When K2Cd2TeO6 (C2/m) is calculated with DFT-r2SCAN, the stiffness coefficient c11 is 158 GPa, the stiffness coefficient c12 is 80.1 GPa, the stiffness coefficient c13 is 24.9 GPa, the stiffness coefficient c22 is 177 GPa, the stiffness coefficient c23 is 23.1 GPa and the stiffness coefficient c33 is 99.4 GPa.
We ran DFT-r2SCAN on Ru5CoSc6 (#71) and found that its stiffness coefficient c11 is 207 GPa, its stiffness coefficient c12 is 81.7 GPa, its stiffness coefficient c13 is 120 GPa, its stiffness coefficient c22 is 246 GPa, its stiffness coefficient c23 is 83.3 GPa and its stiffness coefficient c33 is 211 GPa.